monoclinic zirconia, Ni substituting for Zr, charge -2, spin 1, about C1 symmetry, nucleus: O with 3 Zr at 2.11 to 2.22 Å and 1 Ni at 2.31 Å, 2.31 Å from the atom with the most spin
functional: r²SCAN on HSE06 geometries
electric quadrupole interaction constant eQV_zz/h of O-17: -0.74 MHz
N↑ − N↓ in the atom's Voronoi cell: 0.026 electrons

beta-gallium oxide [C2/m], N substituting for O paired with Ca substituting for Ga, charge +3, spin 1/2, on the O site with 3 Ga at a mean 1.91 Å and the Ga site with 6 O at a mean 2.00 Å, about C1 symmetry, nucleus: O with 1 N at 1.33 Å and 1 Ga at 2.02 Å, 1.33 Å from the atom with the most spin
functional: r²SCAN on HSE06 geometries
electric quadrupole interaction constant eQV_zz/h of O-17: -11.4 MHz
N↑ − N↓ in the atom's Voronoi cell: 0.157 electrons

tetragonal germanium dioxide, N substituting for O paired with Al substituting for Ge, charge +1, spin 1/2, about C1 symmetry, nucleus: O with 1 N at 1.42 Å, 1 Al at 1.97 Å and 1 Ge at 2.03 Å, 1.42 Å from the atom with the most spin
functional: r²SCAN on HSE06 geometries
remark: this charge is never the stable one
electric quadrupole interaction constant eQV_zz/h of O-17: -12.6 MHz
N↑ − N↓ in the atom's Voronoi cell: 0.069 electrons

HfSiO4 (hafnium silicate) [I41/amd], La substituting for Hf paired with La substituting for Hf, charge 0, spin 1, about C1 symmetry, nucleus: O with 1 Si at 1.60 Å, 1 Hf at 2.11 Å and 1 La at 2.52 Å, 7.0 Å from the atom with the most spin
functional: r²SCAN on HSE06 geometries
remark: the defect's images may have set the spin's place
electric quadrupole interaction constant eQV_zz/h of O-17: 3.28 MHz
N↑ − N↓ in the atom's Voronoi cell: 0.148 electrons